Computed values

Crystal; Symmetry; Case; Method; Remark; Result
Ge(110) covered by 1 ML H (one per top Ge atom); -; "etch step F(g) → F (on the site's own Ge), with the surface's Ge-Ge parted (the first reaction of F• near the Ge-Ge chain bond of (*Ge)(*GeH)GeF2; once the site has reacted with 1 HF), 1.36 nm² cell"; r2SCAN+rVV10; -; ZPVE correction to ΔE_rxn (product relative to separated reactants) 0.06 eV
near-interfacial oxygen vacancy in the Al2O3/In0.5Ga0.5As(110) system; -; 2.5 Å into the amorphous Al2O3 from interface 2, the lower (110) face of In0.5Ga0.5As against Al2O3, at a site bonded to 3 Al, Fermi level at the VBM of In0.5Ga0.5As, against O2 molecules; HISS; "one site in one model; includes a wider rearrangement of the stack; not converged with the cell's size; a lower structure may be missing; not checked against measurements"; E_f (q = +2) 5.25 eV
a single Mo adatom on Ir(111) with a quarter monolayer of S; -; -; r2SCAN+rVV10; "this method missed its lab check on metal adatoms; the added element's arrangement is assumed; one such structure, met by chance"; E_ads relative to the isolated atom, incorporated or surface-restructured configuration -4.612 eV
Al1 N2 Ti1; I41/amd; P diffusing interstitially, at rest P takes a site of N and pushes that atom out, in the slowest direction, along [001]; PBEsol + harmonic transition-state theory on rescaled r2SCAN geometries and vibrations; "not checked against measurements; the small cell strains the interstitial, raising its energy; the small cell strains the saddle, raising its energy; one saddle of the network is mostly a move of host atoms, with an assumed prefactor; most of the impurity would be trapped at vacancies, so a measured diffusivity would be lower"; "base-10 logarithm of the diffusivity D (m²/s) at 100 °C -33.9; base-10 logarithm of the diffusivity D (m²/s) at 400 °C -21.7; base-10 logarithm of the diffusivity D (m²/s) at 800 °C -16.2; activation energy for diffusion from the Arrhenius slope at 400 °C 2.00 eV; log10 D0 (D0 in m²/s, T = 400 °C) -6.7"
Ti-site Zr in amorphous Ti47N33O20; -; mean over sites; r2SCAN; a learned potential made the glass; "Bader charge of Zr 1.93 e; QTAIM atomic volume of Zr 11.5 Å^3; atomic magnetic moment of Zr 0 Bohr magnetons; shortest interatomic distance from Zr 2.13 Å"
[Ag(CH2N5)2]⁻ dissolved in water; -; "linear, singlet, ligand bound by 2 ring N; ligand, in any protonation state: 5-aminotetrazolate"; ωB97M-V/SMD//B3LYP-D4 with no outer waters; -; "E(HOMO) -8.633 eV; LUMO eigenvalue (state may have diffuse character) 1.050 eV; implicit solvation energy -259.6 kJ mol⁻¹; dipole moment in the center-of-mass frame 8.69 D"
S-decorated O vacancy near the interface of amorphous ZrO2 on amorphous Al2O3; -; 0.1 Å into the amorphous Al2O3 from interface 1; HISS; "one site in one model; a metastable level in HSE06; includes a wider rearrangement of the stack; an unsure charge correction; the same calculation in HSE06 missed its lab check"; "defect level (+4/+3) above EV of a-ZrO2 2.97 eV; defect level (+3/+2) above EV of a-ZrO2 2.14 eV"
m-HfO2(001)/a-SiO2 heterostructure; -; "Si atom (bonded to 3 O at 1.70 to 1.91 Å; 0.0 Å from the defect's centre; 1.4 Å into the amorphous SiO2 from the interface) at a regular Si atom (as a self-trapping site) (charge -2; 1.4 Å into the amorphous SiO2 from the interface) in a stack"; PBEsol ΔSCF on HSE06 geometries; "atoms' shifts narrowly missed their lab check; one small model of the interface; atoms move off their sites; the frozen core made Si's shifts 12% too large in test molecules"; "defect-induced shift in the Si 2p binding energy of the same atom -1.76 eV; Si 2p initial-state shift referenced to the same atom without the defect -1.69 eV; screening part of the defect-induced Si 2p core-level shift (same atom, with vs. without the defect) -0.07 eV"
amorphous In-Zn oxide (In:Zn = 1:3); -; "O atom (neighbours Zn at 1.96 Å (which has 4 O), Zn at 1.97 Å (3 O), Zn at 2.06 Å (5 O), In at 2.18 Å (4 O); 2.49 Å from the defect) at an O vacancy holding one H (charge -1; as H on metal; the missing O was bonded to 1 In and 3 Zn; nearest metals In at 1.7 Å, Zn at 1.9 Å, Zn at 2.0 Å, Zn at 2.2 Å and Zn at 3.1 Å)"; r2SCAN; "not checked against measurements; a learned potential made the glass; it may ionize in a larger cell; metals trap two of the electrons, and in HSE06 such forms are almost never as stable as charge +1; without the cell's charged background, about 0.2 eV higher per unit of positive charge; with the core hole its sign may differ"; "O 1s binding energy shift in the initial-state approximation, relative to the O mean in the pristine film -0.29 eV; defect-induced initial-state shift in the O 1s binding energy of the same atom -0.41 eV"
HCOOH(ads) → HCOO(ads) + H(ads) on Mo(110) at a (CH3)3CN precoverage of 1.7 nm⁻²; -; 1.75 nm² cell; rev-vdW-DF2; "this method missed its lab check on clean surfaces' barriers; the clean surface's cell may differ in width; further bonds break past the saddle"; ΔΔE_TS (covered − clean, each vs. gas phase) -0.20 eV
zinc-blende SiGe; F-43m; B on Ge's site next to P on Ge's site, an ordered alloy, charge 0, Cs symmetry, local vibrational mode: the 3rd highest of 10; r2SCAN; -; "isotopic shift Δν in the harmonic approximation (¹⁰B relative to ¹¹B at the B atom of the defect) 22.4 cm^-1; change in harmonic wavenumber when one silicon-28 atom 2.12 Å from the defect's boron is replaced by silicon-30 -2.0 cm^-1"
Ru; P63/mmc; decohesion at a (0001) layer of iridium atoms substituting for ruthenium, 3.95 Ir per nm² or 1 per 4 primitive cells of the plane, neutral cell, cut between atomic planes 2.13 Å apart; RPBE on rescaled r2SCAN geometries; the same calculation in r2SCAN missed its lab check; "segregation energy per Ir atom from the bulk to the relaxed fracture surface (negative for an embrittler) -0.19 eV; relative change in relaxed W_sep vs. the pure crystal -2.4 %"
hydroxylated α-Al2O3(0001), with 15.3 bridging OH per nm²; -; reaction O-H* + BEt3 → O-BEt2* + C2H6 (first ligand exchange), 1.37 nm² cell; transition-state theory on HSE06-D3(BJ)//r2SCAN+rVV10; "r2SCAN+rVV10 missed its lab check on barriers; a higher saddle may lie on the way; other bonds change too"; "decadic logarithm of the unimolecular rate constant (s⁻¹) for reaction of the adsorbed complex at 100 °C -7.7; decadic logarithm of the unimolecular rate constant (s⁻¹) for reaction of the adsorbed complex at 200 °C -3.4; decadic logarithm of the unimolecular rate constant (s⁻¹) for reaction of the adsorbed complex at 300 °C -0.6; decadic logarithm of the unimolecular rate constant (s⁻¹) for reaction of the adsorbed complex at 400 °C 1.3"
Al1 F3; -; fluorine recoil atom, α-AlF3 structure, bonded to 2 Al, 176-atom cell at 0 K, kicked along [0.7 0.3 -1 0.95], 28° from pointing at a bonded neighbour, on a line that passes 0.8 Å from the F atom 5.0 Å ahead, one trajectory after a recoil of 42.8 eV; PBEsol on r2SCAN geometries; not checked against measurements; maximum potential energy along the trajectory relative to the perfect crystal 26.22 eV
N on O's site near the interface of amorphous HfO2 on amorphous InGa3Zn2O8; -; 1.5 Å into the amorphous InGa3Zn2O8 from interface 1, at a site bonded to 2 Ga + 1 Hf; HSE06; "one site in one model; the glass itself may hold the carrier; includes a wider rearrangement of the stack; not converged with the cell's size; its depth differs with its charge; this method missed its lab check"; "defect level (+5/+4) above EV of a-InGa3Zn2O8 2.48 eV; (+5/+4) charge transition level below the CBM of amorphous InGa3Zn2O8 0.38 eV; defect level (+5/+4) above EV of a-HfO2 1.96 eV; (+5/+4) charge transition level below the CBM of amorphous HfO2 3.59 eV"
bixbyite In2O3; -; complex formed by interstitial O and Si substituting for In, charge +1, C1 symmetry, local vibrational mode: the 5th highest of 5 found about its light atoms; r2SCAN; "its lab check passed, but had no case like this; may lie within the host's longitudinal optical band"; "isotopic shift Δν in the harmonic approximation (³⁰Si relative to ²⁸Si at the Si atom of the defect) -0.8 cm^-1; ν_harm(¹⁸O) − ν_harm(¹⁶O) for isotopic substitution of the defect O -3.1 cm^-1"
OH-terminated 4H-SiC(0001), one OH per outermost Si atom; -; ordered monolayer of the aminosilane C15H35NSi (O-H* + R-SiMe2(NMe2) → O-SiMe2R* + HNMe2, R = undecyl), 2.04 molecules per nm², 1 per cell; rev-vdW-DF2; "not checked against measurements; on the hexagonally stacked one of this polytype's two terraces"; "average reaction energy per adsorbate (uncoated surface and gas as reference, negative = favourable) -0.99 eV; SAM formation energy per area vs the unfunctionalized surface and gas-phase precursor (favorable when negative) -2.0 eV/nm²"
SiH3CH3* → CH3* + SiH3* on silicon-terminated tetragonal MoSi2(112) with 4.0 preadsorbed PF3/nm²; -; 1.24 nm² cell; harmonic transition-state theory on rev-vdW-DF2; "this method missed its lab check on clean surfaces' barriers; the surface itself rearranges; the layer rearranges into a lower form than its reference; the layer has a lower arrangement that the search missed; counts from the reactant's rearranged layer; the top may be too high, as its layer is in a higher form than the reactant's; the search may have missed a lower arrangement of the layer; only an estimate, as no saddle converged"; "log10 of the rate constant of the forward reaction in s⁻¹ at 200 °C -10.5; log10 of the rate constant of the forward reaction in s⁻¹ at 300 °C -6.6; log10 of the rate constant of the forward reaction in s⁻¹ at 400 °C -3.9"
Si2 W1; I4/mmm; chlorine trapped by the tungsten vacancy, Cl next to 5 Si, including the vacancy's formation, Cl taken from Cl2 gas, removed W referred to the pure element; PBEsol on rescaled r2SCAN geometries; "not checked against measurements; vacancy energies converge slowly with the cell's size in this crystal"; "solution energy without ZPE correction 5.50 eV; heat of solution with the ZPE correction calculated in r2SCAN 5.53 eV"
Al1 N1; P63mc; tin on the aluminum sublattice at a threading screw dislocation with b = [0001], Burgers vector [0001], line along [0001], lowest core structure found, one defect per 10.0 Å of line; dielectric-dependent r2SCAN hybrid on r2SCAN geometries; the same calculation in r2SCAN missed its lab check in Si; binding energy to the dislocation in charge state +1 (positive = attractive) 1.46 eV
α-quartz SiO2(0001) at a coverage of 9.7 F nm⁻²; -; "etch step (*O)SiF3 + CHF3(g) → *OCHF2 + SiF4(g) (CHF3 breaking the last Si-O back bond; once the site has reacted with 1 HF), 1.44 nm² cell"; r2SCAN+rVV10; -; vibrational zero-point energy of the separated products relative to that of the separated reactants 0.01 eV
amorphous Ta2O5; -; reaction Ta-O + H2S → Ta-SH + H-O of one molecule with one Ta-O bond, at one 2.02 Å bond picked as typical, with the attacked Ta bonded to 6 O, and the leaving O to 2 Ta at an angle of 167° to the bond; PBE0-D3(BJ) on r2SCAN+rVV10 geometries; "not checked against measurements; a learned potential made the glass; other bonds change too; the search is unsure in glasses with a metal"; E(pre-reaction complex) − E(empty glass) − E(free molecule) 0.88 eV
rock-salt MgO; -; diffusion of the Li_Mg-V_Mg complex, path: the lowest for long-range travel, charge -3; PBEsol; "the pair may not be bound; a rival form or path lies close; not checked against measurements"; "ΔP_min, lowest principal value of the transition-state elastic dipole tensor less the orientational average of the ground-state one (P > 0 for expansion) -0.3 eV; middle eigenvalue of ΔP = P_saddle − ⟨P_ground state⟩, with ⟨ ⟩ the average over orientations (positive for lattice expansion) 4.2 eV; maximum eigenvalue of the elastic dipole difference P_saddle − ⟨Pgs⟩, with ⟨ ⟩ the average over orientations (positive = expansive) 12.8 eV"
monoclinic HfO2; P21/c; complex formed by a N interstitial defect and Sn substituting for Hf, in its lowest form at each charge; DD-r2SCAN; not checked against measurements; "trap level Et − Ev (0/−1) 3.02 eV; pressure coefficient of ε(0/-1) − EV 14 meV/GPa; pressure dependence of the (0/-1) level depth below EC, d(EC − ET)/dP -7 meV/GPa"
bare TiN(100); -; "surface N atom (bonded to 5 Ti, and to Si of the adsorbate; 0.1 Å above the adsorbate-free surface's top heavy atom) beside the adsorbed product of the step SiH3(NSi2H6) → SiH3* + NSi2H6*, coverage 0.86 per nm²"; r2SCAN ΔSCF on r2SCAN+rVV10 geometries; "its lab check passed, but had no case like this; the program warned about the relaxation's electronic state; the product may have lower forms"; "binding energy of the N 1s photoemission line (zero at the Fermi level, calibrated using one measured line) 397.69 eV; XPS chemical shift of N 1s from the substrate component 0.47 eV; N 1s initial-state shift vs. the substrate line 0.14 eV; ΔBE_final(N 1s) vs. substrate peak 0.33 eV"
C1 W1; P-6m2; P interstitial defect, most stable site, P taken from P2 gas; RPBE on rescaled r2SCAN geometries; "not checked against measurements; the small cell strains the interstitial, raising its energy"; "solution energy without ZPE correction 5.10 eV; heat of solution with the ZPE correction calculated in r2SCAN 5.17 eV"
thermal ALD of Cu on Cu(111) from Cu(hfac)(cod), then NH3, then H2; -; doses: 10 Pa for 2 s then 100 Pa for 10 s then 100 Pa for 10 s, with 5 s purges, cod: 1,5-cyclooctadiene, hfac: hexafluoroacetylacetonate; a mean-field microkinetic model on r2SCAN+rVV10//rev-vdW-DF2 (worse than guessing on published processes); "this model missed its lab check; the precursor already loosens a ligand as it lands; the model has no sink for the precursor's carbon, so any that stays limits growth; self-limited growth; growth that counts as self-limited may still rise with the dose"; net Cu loading per cycle at T = 400 °C 1.9 atoms/nm²
clean GaAs(110) surface after uptake of 11.8 Cl atoms/nm²; -; removal of one surface atom as GaCl3(g), 1.35 nm² cell; HSE06//r2SCAN+rVV10; "not checked against measurements; a rebuilt layer, which a real surface needn't reach; an upper bound"; energy required for removal at the least strongly held site found, any ligands being taken from the surface 0.42 eV
rutile GeO2; -; Tc substituting for Ge, charge 0, spin 3/2, about D2h symmetry, nucleus: Ge with 6 O at 1.88 to 1.90 Å, 3.45 Å from the atom with the most spin, mean of 4 alike; HSE06; -; "⁷³Ge quadrupolar coupling constant 15.8 MHz; asymmetry parameter of the electric-field-gradient (EFG) tensor 0.41; N↑ − N↓ in the atom's Voronoi cell 0.004 electrons; s-orbital spin population in the atom's PAW sphere 0.002 electrons; p-orbital spin population in the atom's PAW sphere 0.002 electrons; d contribution to the site's PAW-sphere spin magnetisation 0.001 electrons"
pristine (111) facet of Au; -; ordered monolayer of the phosphonic acid C4H11O3P (R-PO(OH)2 → RPO3* + H2, R = butyl), 3.43 molecules per nm², 1 per cell; r2SCAN+rVV10 on rev-vdW-DF2 geometries; "this kind of calculation missed its lab check; such changes were mostly too negative; without the herringbone reconstruction"; WF shift vs. uncoated substrate 0.47 eV
N1 Zr1; Fm-3m; B_N at the (111) CTB with a cation twin plane; RPBE on r2SCAN geometries; "not checked against measurements; the reference site may not be converged"; "segregation energy at the site closest to the fault plane (negative = bound) 0.024 eV; segregation energy at the lowest-energy site near the fault (negative = bound) -0.053 eV"
amorphous oxide of In and Zn in the atomic ratio 2:1; -; "H atom (of a hydroxyl; nearest O at 1.016 and 2.77 Å; its O has Zn at 2.10 Å (which has 4 O), In at 2.15 Å (5 O), In at 2.23 Å (5 O); H at 1.260 Å) at two interstitial H from a split H2 (charge 0; as one H on metal and a hydroxyl; the metals nearest to either H are Zn at 1.8 Å, In at 2.0 Å, Zn at 2.5 Å, In at 2.6 Å and In at 2.6 Å)"; HSE06 on r2SCAN geometries; "such values missed their lab check, which had only other elements; a learned potential made the glass"; "²H C_Q 0.173 MHz; EFG tensor asymmetry 0.05"